DFT results

SSe<sub>9</sub>Sn<sub>3</sub>Ta<sub>2</sub> (P1), V<sub>Se</sub><sup>0</sup> defect (site 9 of 9), 30-atom cell, from the pure elements by rVV10 => formation energy 0.9 eV
Al<sub>3</sub>AsBP<sub>3</sub>(100) surface (Pmm2), 9.2 Å film by DFT-r2SCAN => ionization energy 5.4 eV
Al<sub>4</sub>Ni<sub>2</sub>TiZn (I4/mmm), Zr<sub>Ti</sub> defect, 1 in 4 by DFT-PBEsol (remark: doubtful: it relaxed to a cell whose proportions differ from the given one's by over 8%) => substitution energy -0.2 eV
Al<sub>2</sub>CuGaIr<sub>2</sub>Ti<sub>3</sub>(010) surface (Amm2), 18.6 Å film by r2SCAN+SOC => work function 4.4 eV
CuGaAl (P4/nmm), (100) surface, 16.3 Å film by BEEF-vdW (remark: doubtful: it includes the strain energy of another functional's geometry) => surface energy 1.0 J/m²
Ir2Pt (P-3m1), Ni substituting for Pt, 1 in 9 by DFT-r2SCAN => substitution energy -0.2 eV
IrPdGe2 (Pmn21) by r2SCAN+SOC => density of states within about 0.2 eV of the Fermi level 0.166 states/eV per atom
Ga<sub>2</sub>In<sub>2</sub>STe<sub>5</sub> (Cm), V<sub>Te</sub><sup>0</sup> defect (next to 2 In), 30-atom cell, from the pure elements by DFT-HSE06 (remark: doubtful: it includes the strain energy of another functional's geometry) => formation energy 0.9 eV